a-SiO₂ (4.1 OH/nm²), inhibitor layer of methoxytrimethylsilane (bound by SiMe3(OMe) + H* → SiC3H9* + CH4O), 1.45 nm² surface unit cell
functional: rev-vdW-DF2//r2SCAN+rVV10
remark: r2SCAN+rVV10 missed its lab check on layers' densities and losses; one patch of a glass that a learned potential made; the slab has a lower form; this layer may not form
saturation coverage (until sites run out or further molecules gain over 0.5 eV less than the first): 2.8 molecules per nm²

bare Ru(0001), inhibitor layer of thiophene (bound by thiophene → C4H4S*), 1.57 nm² cell
functional: rev-vdW-DF2//r2SCAN+rVV10
remark: r2SCAN+rVV10 missed its lab check on layers' densities and losses; a denser layer of further products may form
saturation coverage (until sites run out or further molecules gain over 2.2 eV less than the first): 2.5 molecules per nm²